Calculated properties

Formula, Case, Functional, Remark, Result
(001)-oriented polar orthorhombic HfO₂ (space group Pca2_1) between short-circuited titanium-terminated TiN(111) electrodes, "8 cation planes thick, rock-salt TiN strained to fit the film, abrupt single-domain model, polarization counted from cubic fluorite, with 1/2 O added for each outermost cation at its top interface, polarized toward the top interface", RPBE on r²SCAN+rVV10 geometries, the same calculation in HSE06 missed its lab check, φBn at the interface where P points from the electrode into the film 1.01 eV; electron Schottky barrier height with polarization pointing toward the interface 0.84 eV; hole injection barrier at the electrode from which the polarization points away 3.54 eV; hole SBH at the interface on the head side of the polarization vector 3.71 eV
a shorted capacitor of polar (Pca21) Hf0.5Zr0.5O2 (001) between Ti-ended TiC(111) electrodes, "8 cation planes thick, ordered alloy, rock-salt TiC strained to fit the film, abrupt single-domain model, polarization counted from cubic fluorite", HSE06 band edges on the r²SCAN+rVV10 line-up, this method missed its lab check; the film became distorted at an interface, electron Schottky barrier height with polarization pointing toward the interface 0.77 eV
a shorted capacitor of polar (Pca21) Hf0.5Zr0.5O2 (001) on Ti-ended TiN(111) and under Au(111), "8 cation planes thick, ordered alloy, rock-salt TiN and fcc Au strained to fit the film, abrupt single-domain model, polarization counted from cubic fluorite, polarized toward the top interface", PBEsol with a finer k-mesh on r²SCAN+rVV10 geometries, the same calculation in HSE06 missed its lab check; an electrode reconstructed, φBn at the interface where P points from the electrode into the film 1.06 eV; electron Schottky barrier height with polarization pointing toward the interface 3.14 eV; hole injection barrier at the electrode from which the polarization points away 3.07 eV; hole SBH at the interface on the head side of the polarization vector 0.99 eV
a shorted capacitor of polar (Pca21) Hf0.5Zr0.5O2 (111) between Ru(0001) electrodes, "6 cation planes thick, ordered alloy, hcp Ru strained to fit the film, abrupt single-domain model, polarization counted from cubic fluorite, with W in place of the metal of the electrode's first plane at its top interface, polarized toward the top interface", PBEsol with a finer k-mesh on r²SCAN+rVV10 geometries, the same calculation in HSE06 missed its lab check; the film became distorted at an interface, φBn at the interface where P points from the electrode into the film 1.49 eV; electron Schottky barrier height with polarization pointing toward the interface 1.05 eV; hole injection barrier at the electrode from which the polarization points away 2.53 eV; hole SBH at the interface on the head side of the polarization vector 2.96 eV
a shorted capacitor of wurtzite Al0.67Sc0.33N (0001) between Pt(111) electrodes, "8 cation planes thick, ordered alloy with zigzag chains of the rarer cation, fcc Pt strained to fit the film, abrupt single-domain model, with 1 N removed and 1 O added for each outermost cation at its top interface, polarized toward the top interface", LDA on r²SCAN+rVV10 geometries, "the same calculation in HSE06 missed its lab check; a band edge is near the Fermi level in r2SCAN+rVV10, so carriers may spill into the film", φBn at the interface where P points from the electrode into the film 1.24 eV; electron Schottky barrier height with polarization pointing toward the interface -0.26 eV; hole injection barrier at the electrode from which the polarization points away 1.05 eV; hole SBH at the interface on the head side of the polarization vector 2.56 eV
slab of Pca2_1 Hf₀.₅Zr₀.₅O₂(111) in contact on both sides with the (111) surface of short-circuited platinum electrodes, "6 cation planes thick, ordered alloy, fcc Pt strained to fit the film, abrupt single-domain model, polarization counted from cubic fluorite, with Y in place of all the outermost cations and 1/2 O removed for each outermost cation at its top interface, polarized away from the top interface", RPBE on r²SCAN+rVV10 geometries, the same calculation in HSE06 missed its lab check, φBn at the interface where P points from the electrode into the film 3.09 eV; electron Schottky barrier height with polarization pointing toward the interface 2.18 eV; hole injection barrier at the electrode from which the polarization points away 1.03 eV; hole SBH at the interface on the head side of the polarization vector 1.93 eV
slab of Pca2_1 Hf₀.₅Zr₀.₅O₂(111) in contact on both sides with the (111) surface of short-circuited rhodium electrodes, "6 cation planes thick, ordered alloy, fcc Rh strained to fit the film, abrupt single-domain model, polarization counted from cubic fluorite, with 1 O added for each outermost cation at its top interface, polarized toward the top interface", TASK on r²SCAN+rVV10 geometries, the same calculation in HSE06 missed its lab check, φBn at the interface where P points from the electrode into the film 2.59 eV; electron Schottky barrier height with polarization pointing toward the interface 3.50 eV; hole injection barrier at the electrode from which the polarization points away 2.75 eV; hole SBH at the interface on the head side of the polarization vector 1.84 eV
wurtzite Al₀.₆₇Sc₀.₃₃N(0001) thin-film capacitor with its top and bottom Mo(110) electrodes shorted together, "8 cation planes thick, ordered alloy with zigzag chains of the rarer cation, bcc Mo strained to fit the film, abrupt single-domain model, with 1/3 N added for each outermost cation at its top interface, polarized toward the top interface", RPBE on r²SCAN+rVV10 geometries, the same calculation in HSE06 missed its lab check, φBn at the interface where P points from the electrode into the film 0.91 eV; electron Schottky barrier height with polarization pointing toward the interface 1.41 eV; hole injection barrier at the electrode from which the polarization points away 2.10 eV; hole SBH at the interface on the head side of the polarization vector 1.60 eV